Computed values

At the vdW-DF-cx level, IrCo2Ag in R-3m shows a density of states within about 0.2 eV of the Fermi level of 0.907 states/eV per atom, a spin polarisation near the Fermi level of -34.10 % and a largest spin moment on one atom of 1.651 μB. At the SG4 level, the (100) surface of YAsO in Imm2 (5.9 Å film) (remark: doubtful: the cell's symmetry or starting geometry may have kept it from a lower structure) shows a density of states within about 0.2 eV of the Fermi level of 0.260 states/eV per atom. According to HSE06, the (100) Cu₃In surface in No. 139 (t_film = 3.8 Å) has a density of states within about 0.2 eV of the Fermi level of 0.353 states/eV per atom. At the HSEsol level, the (110) surface of Nb3W4Mo in P4mm (9.0 Å film) shows a density of states within about 0.2 eV of the Fermi level of 0.545 states/eV per atom. At the SOGGA level, the (010) Zr₂Ti₃C₅ surface in No. 71 (t_film = 8.9 Å) shows a density of states within about 0.2 eV of the Fermi level of 0.174 states/eV per atom. According to TM, the (100) surface of NiAgCu2 in I4/mmm (9.3 Å film) has a density of states within about 0.2 eV of the Fermi level of 0.565 states/eV per atom. At the MS-B86bl level, Ta5Sn in Cmmm shows a density of states within about 0.2 eV of the Fermi level of 0.713 states/eV per atom. According to PBEsol, a (111) slab of MoO₂ (≈8 Å thick, O → S substitution at the outermost O sites) has a density of states within about 0.2 eV of the Fermi level of 0.667 states/eV per atom, a spin polarisation near the Fermi level of -7.65 % and a largest spin moment on one atom of 1.213 μB. At the vdW-DF-C09 level, the (100) MoNi₅ surface in No. 65 (t_film = 7.1 Å) shows a density of states within about 0.2 eV of the Fermi level of 1.149 states/eV per atom. At the r²SCAN level, the (101̄1) La₂Pd₆Sn surface in No. 164 (t_film = 3.9 Å) shows a density of states within about 0.2 eV of the Fermi level of 0.403 states/eV per atom. At the PBEsol level, the (100) CaRuCoAs₂ surface in No. 119 (t_film = 7.9 Å) shows a density of states within about 0.2 eV of the Fermi level of 0.681 states/eV per atom. At the r2SCAN+SOC level, Rh₂Al₃ in No. 164 shows a density of states within about 0.2 eV of the Fermi level of 0.550 states/eV per atom. According to HISS, the (112̄0) Mo₃Ru₅ surface in No. 187 (t_film = 4.1 Å) has a density of states within about 0.2 eV of the Fermi level of 0.501 states/eV per atom. According to r²SCAN, the (110) surface of TaNi2Ga in Fm-3m (8.4 Å film) has a density of states within about 0.2 eV of the Fermi level of 0.673 states/eV per atom. At the PBEsol level, Ba₃Ca in No. 123 shows a density of states within about 0.2 eV of the Fermi level of 1.461 states/eV per atom. At the MS0 level, the (10-10) surface of YIrBi in P-62m (6.6 Å film) shows a density of states within about 0.2 eV of the Fermi level of 0.661 states/eV per atom. According to r2SCAN+rVV10, the (100) TaPt₂Ni surface in No. 59 (t_film = 4.4 Å) has a density of states within about 0.2 eV of the Fermi level of 0.894 states/eV per atom. According to HSE06, Sc₂AuGa₃ in No. 156 has a density of states within about 0.2 eV of the Fermi level of 0.179 states/eV per atom. At the r²SCAN level, the (110) Ba₂LaRhO₆ surface in No. 225 (t_film = 12.0 Å) shows a density of states within about 0.2 eV of the Fermi level of 0.290 states/eV per atom, a spin polarisation near the Fermi level of -99.93 % and a largest spin moment on one atom of 1.080 μB. At the LDA level, FeIrGa in No. 189 shows a density of states within about 0.2 eV of the Fermi level of 0.616 states/eV per atom, a spin polarisation near the Fermi level of -22.99 % and a largest spin moment on one atom of 2.639 μB. At the r²SCAN level, the (100) surface of ZrTiGeSi3 in C2 (6.5 Å film) shows a density of states within about 0.2 eV of the Fermi level of 0.548 states/eV per atom. At the r²SCAN level, the (001) CoNi₅ surface in No. 10 (t_film = 6.0 Å) shows a density of states within about 0.2 eV of the Fermi level of 0.995 states/eV per atom, a spin polarisation near the Fermi level of -69.76 % and a largest spin moment on one atom of 1.921 μB. At the EV93 level, the (101̄0) PtAs surface in No. 194 (t_film = 13.4 Å) shows a density of states within about 0.2 eV of the Fermi level of 0.489 states/eV per atom. At the r2SCAN+rVV10 level, the (11-20) surface of Ni2In3 in P-3m1 (8.7 Å film) shows a density of states within about 0.2 eV of the Fermi level of 0.456 states/eV per atom.